r²SCAN predicts that trigonal HgSSe₂Zn₂ (P3m1, No. 156) has a computed direct band gap of 0.488 eV.

HISS+SOC predicts that tetragonal Cl₆GeK₂ (I4/m, No. 87) (under +3% shear between [100] and [001]) has a computed direct band gap of 3.939 eV.

HSE06 predicts that rhombohedral Al₃GaP₂Sb₂ (R3m, No. 160) (under +3.6% shear between [11-20] and [1-100]) has a computed direct band gap of 0.389 eV, an energy relative to the unstrained structure of 4.368 meV atom⁻¹ and a σ_shear of 1.585 GPa.

r²SCAN predicts that pyrite-type N₂Pt (uniaxially strained by -0.75% along [001]) has a computed direct band gap of 1.893 eV.

HSE06 predicts that trigonal CsTlHfF₆ (cesium thallium hafnium fluoride) (P312, No. 149) has a computed direct band gap of 6.419 eV.

HSE06+D3 gives trigonal Pb₂CdI₆ (lead cadmium iodide) (P-31m, No. 162) (ε_biax = -2.25% in the (0001) plane, all other strains zero) a computed direct band gap of 3.351 eV, an energy relative to the unstrained structure of 5.115 meV atom⁻¹ and an average in-plane stress (σxx + σyy)/2 (tensile > 0) of -0.909 GPa.

M06-SX gives rhombohedral GeSi₃ (R3m, No. 160) a computed direct band gap of 1.758 eV.

PBEsol gives CsSnBr3 (I4/mcm) (on the lattice of CsPbBr3) a computed direct band gap of 0.534 eV.